Computed values

indium monophosphide (InP), Cᵢ defect, in the most stable geometry along its diffusion pathway / hybrid DFT (HSE06) (remark: the same calculation in r2SCAN missed its lab check) / algebraically smallest eigenvalue of P_ij, the elastic dipole tensor, in the 0 charge state (positive if the crystal expands): 2.2 eV / intermediate eigenvalue of the elastic dipole tensor in charge state 0 (positive for lattice expansion): 7.4 eV / maximum eigenvalue of the elastic dipole tensor P_ij for q = 0 (positive = expansive): 10.7 eV
Si (space group Fd-3m), interstitial K at the Frank partial of vacancy type, Burgers vector 1/3⟨111⟩, line along ⟨110⟩, fault plane (111), core structure: 5/7 ring, with every atom fourfold, one defect per 15.4 Å of line / HSE06 on r²SCAN geometries (remark: the same calculation in r2SCAN missed its lab check) / binding energy to the dislocation (positive = attractive) at a Fermi level 0.17 eV above the VBM: 4.19 eV / binding energy to the dislocation (positive = attractive) at a Fermi level 0.92 eV above the VBM: 4.10 eV
magnesium monoxide (MgO), (Li_Mg–Ti_Mg) defect complex, charge 0, spin 1/2, about Cs symmetry, nucleus: O with 1 Ti at 2.05 Å, 4 Mg at 2.06 to 2.11 Å and 1 Li at 2.21 Å, 2.05 Å from the atom with the most spin / r²SCAN on HSE06 geometries / ¹⁷O NQCC: -0.89 MHz / net spin within the atom's Voronoi cell: 0.031 electrons
bare (111) surface of cubic bixbyite In₂O₃, etch step CCl4(g) → CCl3 (near the surface, with no covalent bond to it) + Cl (on 2 In), where the CCl3 is held as a cation (CCl4 breaking its C-Cl bond), cell area 1.78 nm² / r²SCAN+rVV10 / change in the slab's outward dipole per simulation cell from the unreacted surface to the products before desorption: 0.87 e Å